Simulation summary

[DD-r²SCAN] wurtzite gallium mononitride, Nb(Ga), μ_tot(q = +1) = 1 μB, μ_tot(q = 0) = 2 μB: transition level above valence band (+1/0) = 3.18 eV, transition level below conduction band (+1/0) = 0.51 eV
[a collision-limit estimate on ωB97M(2)//PBE0-D3(BJ)] gas-phase reaction Sc(OiPr)3 → Sc(OiPr)2 + OiPr (remark: not checked against measurements): log10 of an upper bound on the high-pressure rate constant in s⁻¹ (200 °C) = -33.9, log10 of an upper bound on the high-pressure rate constant in s⁻¹ (300 °C) = -24.7, log10 of an upper bound on the high-pressure rate constant in s⁻¹ (400 °C) = -18.2
[PBEsol ΔSCF on r²SCAN geometries] orthorhombic Hf0.5Zr0.5O2 capacitor with TiN(111) electrodes and an excess of 5.6 oxygen atoms per nm², Ti atom (bonded to 1 H at 1.74 Å and 5 N at 2.14 to 2.20 Å; bonded to the added H; 2.3 Å into the electrode from the electrode's outer plane that the polarization points towards) at interstitial H (2.6 Å into the electrode from the electrode's outer plane that the polarization points towards) in a stack (remark: atoms' shifts narrowly missed their lab check; one small model of the interface; the oxide has a head-to-head domain wall): core-level Ti 2p3/2 binding energy (from the Fermi level, calibrated to one measured line) = 455.48 eV, core-level Ti 2p binding-energy shift (relative to the mean line inside the electrode without the defect) = -0.11 eV, initial-state part of the Ti 2p shift (relative to the mean line inside the electrode without the defect) = -0.10 eV, final-state (screening) part of the Ti 2p shift (relative to the mean line inside the electrode without the defect) = -0.01 eV
[PBE0-D3(BJ)//ωB97X-D3(BJ)] CoF2⁻ + O dissociation channel of electron attachment to an isolated CoOF2 molecule (remark: not checked against measurements): thermochemical threshold energy at 0 K = -0.15 eV
[r²SCAN+rVV10] single Ir atom adsorbed on the W(110) surface at a biaxial tensile strain of 1.5% (remark: this method missed its lab check on metal adatoms): adsorption energy from the free atom (negative if bound) = -7.889 eV
[PBE0-D3(BJ)//ωB97X-D3(BJ)] gaseous BCl2, name: boron dichloride (remark: not checked against measurements): vertical ionization energy = 8.90 eV, vertical electron affinity = 0.55 eV, adiabatic electron affinity = 1.16 eV, anion vertical detachment energy = 1.98 eV
[ωB97M-V/SMD//B3LYP-D4] aqueous-phase scission of the silicon–oxygen bond in Si(OH)F2-OSiH3 (a molecular model for SiO2) by the F⁻ ion, 3 added explicit waters, c(etchant) = 1 mol/L, along the associative path (remark: this method missed its lab check; no saddle was found, so a constrained structure stands in for it): electronic energy of the first transition state relative to the separated reactants (Si-F forms) = -43.4 kJ/mol
[r²SCAN+rVV10] wz-Al0.75Sc0.25N with a cation-site Gd concentration of 12.5%, zero stress, single Al30Sc12Gd6N48 SQS, lowest-energy unconstrained switching path found, 48 f.u. reversed (remark: 4f levels left out): volume per cation site (at the transition state) = 24.54 Å³, c/a ratio (at the transition state) = 1.531, computed band gap (at the transition state) = 3.09 eV